First-principles data

Task: estimate the r2SCAN with spin–orbit coupling result for BaPdGe3 (I4mm) (crystal structure from r2SCAN).
Answer: ⟨vF⟩ 8.19 ×10⁵ m/s

Q: What does ωB97M-V/SMD//B3LYP-D4 give for the second transition state in the aqueous cleavage of the Si-O bond of Si(OH)3-OTi(OH)3 (a cluster model of a silicate of Ti) by water (3 further explicit waters, in pure water, associative path; at this point: Si-O breaks)?
A: The Wiberg bond order (WBO) of the silicon–oxygen bond to the leaving group is 0.25, the intrinsic atomic orbital (IAO) charge on the Si center is 1.89 e and the IAO atomic charge on the departing O atom is -0.71 e.

Task: estimate the ωB97X-D3(BJ) result for gaseous SiF3(OSiMe3)⁺ (doublet, cation of: trifluoro(trimethylsiloxy)silane).
Answer: vibrational zero-point energy 3.372 eV

Task: estimate the PBEsol result for N solute at the Σ3 (111)[1-10] STGB in fcc Ir (areal solute density 1/0.77 nm⁻²) (remark: only its sign in r2SCAN was checked against measurements).
Answer: change in Griffith work of interfacial separation per solute atom (Rice-Wang, negative if embrittling), solute kept at the site where cleavage finds it -3.02 eV

Task: estimate the ωB97M-V/SMD//B3LYP-D4 with no outer waters result for the aqueous conversion of [In(C3H6NO2)(H2O)4]²⁺ (octahedral, singlet, ligand bound by 1 amine N and 1 carboxyl O) to [In(C3H7NO2)(OH)(H2O)4]²⁺ (octahedral, singlet, ligand bound by 1 carboxyl O, protonated at amine N) (balanced by liquid water; ligand, in any protonation state: L-alaninate) (remark: not checked against measurements).
Answer: standard Gibbs energy change at 25 °C 4.9 kJ mol⁻¹

Task: estimate the RPBE on rescaled r2SCAN geometries result for a suspended (110)-oriented film, 0.61 nm in thickness, of nickel monoaluminide (Pm-3m) (thickness: 3 atomic layers, adsorbate: F (ordered, top side only), coverage: 8.6 atoms/nm²).
Answer: electronic density of states D(EF) per atom of the conducting material 0.534 states/(eV atom)

Task: estimate the LAK + Landauer transport result for Si substituting for Sc at the Σ11 (113)[1-10] symmetric tilt grain boundary in L12 Al3Sc (areal solute density 0.9 atoms/nm²) (remark: the same calculation in r2SCAN missed its lab check on pure metals' clean boundaries; may not be converged).
Answer: ΔRA relative to the clean boundary -0.31 fΩ m², specific resistance (resistance × area) 1.47 fΩ m², average electron reflection coefficient 45.6 % and conductance per area from the Landauer formula 0.3104 ×10¹⁵ S/m²

Q: What does r2SCAN+rVV10 give for 2L WSe2 (3R, AbA/BcB) (vertical pressure Pz = 0.5 GPa, site labels in bottom-up order, uppercase anions) (remark: not checked against measurements)?
A: The Ev(Γ) vs. top-surface vacuum level is -5.216 eV, the fraction of the VBM state localized on layer 1 from the bottom is 47 %, the fraction of the VBM state localized on layer 2 from the bottom is 53 %, the CBM at K vs. vacuum (top surface) is -3.714 eV, the layer-resolved CBM weight (layer 1, numbered bottom to top) is 100 % and the layer-resolved CBM weight (layer 2, numbered bottom to top) is 0.00 %.

Q: What does transition-state theory on rev-vdW-DF2//r2SCAN+rVV10 give for the reaction C4H12NSi* + H2O → C4H13NOSi + H* at a full inhibitor layer of bis(dimethylamino)dimethylsilane (bound by SiMe2(NMe2)2 + H* → SiC4H12N* + C2H7N; 2.3 per nm²) on hydroxylated monoclinic ZrO2(-111) with 4.5 bridging OH nm⁻² (1.33 nm² periodic slab, gas held at 10 Pa) (remark: r2SCAN+rVV10 missed its lab check on layers' densities and losses; a higher saddle may lie on the way; with estimated vibrations)?
A: The log10 of the site-normalised net rate (s⁻¹) at 150 °C, parallel reactions not considered is -5.9, the log10 of the site-normalised net rate (s⁻¹) at 250 °C, parallel reactions not considered is -4.7, the log10 of the site-normalised net rate (s⁻¹) at 350 °C, parallel reactions not considered is -3.9 and the log10 of the site-normalised net rate (s⁻¹) at 450 °C, parallel reactions not considered is -3.4.

Task: estimate the r2SCAN + a Boltzmann size-effect model result for breithauptite (nickel antimonide) (monocrystalline with (10-10) top facet, current flow along [-12-10], zero surface specularity) (remark: not checked against measurements; its bulk resistivity comes from a calculation that missed its lab check).
Answer: thin-film resistivity at 295 K and 5 nm thickness 16.1 uOhm cm, thin-film resistivity at 295 K and 10 nm thickness 12.3 uOhm cm and thin-film resistivity at 295 K and 20 nm thickness 10.1 uOhm cm

Q: What does RPBE ΔSCF on r2SCAN+rVV10 geometries give for a surface Al atom (bonded to 6 Al, and to Cl of the adsorbate; 0.3 Å above the adsorbate-free surface's top heavy atom) beside the adsorbed product of the step MoOCl4 → MoOCl3* + Cl* on pristine Al(111) (surface concentration Γ = 0.91 nm⁻²) (remark: its lab check passed, but had no case like this; the product may have lower forms)?
A: The aluminum 2p3/2 electron binding energy below the Fermi level after calibration against a single experimental peak is 73.01 eV and the aluminum 2p3/2 core-electron binding energy shift (ΔCEBE) from the same level in the substrate is 0.37 eV.

Task: estimate the r2SCAN result for wz-ZnO with a cation-site Mg concentration of 50% ((0001) film, in-plane biaxial strain 0%, a single quasi-random Zn24Mg24O48 configuration, best (lowest) unconstrained path found for reversing P in 48 f.u.) (remark: not checked against measurements).
Answer: energy barrier to polarisation reversal, ΔEb 54.0 meV per formula unit

Task: estimate the harmonic transition-state theory on RPBE//rev-vdW-DF2 result for the surface reaction cyclo[CCCH2CH2CCCH2CH](ads) → cyclo[CCCH2CHCCCHCH2](ads) + H(ads) on Rh(211).
Answer: lg(k_fwd/s⁻¹) at 200 °C 5.5, lg(k_fwd/s⁻¹) at 300 °C 6.8, lg(k_fwd/s⁻¹) at 400 °C 7.8 and log10 kb (s⁻¹ per site, unit coverages) at 300 °C 6.2

Q: What does PBEsol (partly with r2SCAN force constants) + T-matrix and Boltzmann transport give for Ga on In's site in bixbyite In2O3 (Ia-3) (S6-symmetric In site, charge +2, no free-carrier scattering, 1e20 defects/cm³, 300 K, relaxation-time approximation) (remark: the same calculation in r2SCAN missed its lab check on dopants that give free carriers; the defect's scattering is probably a little low; rough, as an atom is too loosely held to be harmonic)?
A: The frequency at which the cumulative κL reaches 50% of its total is 1.1 THz and the phonon mean free path at 50% cumulative thermal conductivity is 170 nm.

Q: What does LAK on r2SCAN geometries give for an In atom (bonded to 4 O; to 6 O without the defect; 2.73 Å from the defect) at interstitial H (charge +1; as a hydroxyl; nearest metals In at 2.6 Å, In at 2.6 Å, In at 2.7 Å, In at 2.8 Å and In at 2.8 Å) in a-InZnO (In:Zn = 1:1) (remark: such values missed their lab check, which had only other elements; a learned potential made the glass; includes a lasting rearrangement of the glass)?
A: The QCC C_Q for In-115 is 182 MHz.

Q: What does PW6B95-D3(BJ)//ωB97X-D3(BJ) give for the HfF4···SiH3N(CH3)2 reactant complex on the gas-phase ligand-exchange pathway to Hf(N(CH3)2)F3 + SiH3F (multiplicity = 1) (remark: not checked against measurements)?
A: The 298 K enthalpy referenced to the isolated reactants is -88.4 kJ mol⁻¹.